Calculated properties

According to r2SCAN+rVV10, Y-doped tetragonal (P42/nmc) HfO2 with Y on 12.5% of cation sites and compensating vacancies on 3.12% of O sites (in-plane lattice fixed to the polar phase's (001) plane at 0% biaxial strain, most stable orientation of this phase, one Hf28Y4O62 special quasirandom structure) (remark: the tetragonal cell is distorted, and is tetragonal only on average) has an average Bader charge per Y atom of 2.26 e, an average Bader charge per Hf atom of 2.73 e and an average Bader charge per O atom of -1.38 e.